Computed values

r2SCAN+rVV10 shifted to the HSE06 gap gives strontium magnesium cadmium chloride (SrMgCdCl6) in P-31c a refractive index at long wavelengths of 1.72, an electronic permittivity of 2.97, a refractive index at 589 nm of 1.75, a birefringence at long wavelengths of 0.015, a birefringence at 589 nm of 0.016 and a Abbe number of 44. r2SCAN shifted to the HSE06 gap predicts that cesium lithium plutonium fluoride (Cs2LiPuF6) in Fm-3m has a refractive index at long wavelengths of 1.54, an electronic permittivity of 2.37, a refractive index at 589 nm of 1.55, a Abbe number of 81, an onset of direct absorption at 1 per μm of 6.56 eV and a calculated onset above band gap of 2.49 eV. r2SCAN shifted to the HSE06 gap gives Cu2ZnO4 in I41/a a refractive index at long wavelengths of 2.95, an electronic permittivity of 8.67, a refractive index at 589 nm of 4.41, a birefringence at long wavelengths of 0.285, a birefringence at 589 nm of 0.291 and an onset of direct absorption at 1 per μm of 2.04 eV. r2SCAN+U shifted to the HSE06 gap predicts that scandium chromium oxide (Sc3CrO6) in R-3 has a refractive index at long wavelengths of 2.00, an electronic permittivity of 4.02, a refractive index at 589 nm of 2.04, a birefringence at long wavelengths of 0.011, a birefringence at 589 nm of 0.011 and a Abbe number of 40. r2SCAN+rVV10 shifted to the HSE06 gap gives C12H22Br2MgN10O6 in P-1 a refractive index at long wavelengths of 1.73, an electronic permittivity of 2.98, a refractive index at 589 nm of 1.77, a birefringence at long wavelengths of 0.364, a birefringence at 589 nm of 0.418 and a Abbe number of 22. r2SCAN+rVV10 shifted to the HSE06 gap gives C6H5O7PSSn2 in P-1 a refractive index at long wavelengths of 1.85, an electronic permittivity of 3.41, a refractive index at 589 nm of 1.90, a birefringence at long wavelengths of 0.199, a birefringence at 589 nm of 0.231 and a Abbe number of 23. r2SCAN+rVV10 shifted to the HSE06 gap predicts that SnCl4·2H2O in Pbcn has a refractive index at long wavelengths of 1.71, an electronic permittivity of 2.94, a refractive index at 589 nm of 1.74, a birefringence at long wavelengths of 0.103, a birefringence at 589 nm of 0.109 and a Abbe number of 38. Experiment gives Al4CO4 (orthorhombic) a refractive index of 2.01 (at 589 nm, greatest principal value). r2SCAN shifted to the HSE06 gap gives Al4CO4 in Cmc2_1 a refractive index at long wavelengths of 1.75, an electronic permittivity of 3.06, a refractive index at 589 nm of 1.77, a birefringence at long wavelengths of 0.019, a birefringence at 589 nm of 0.020 and a Abbe number of 42.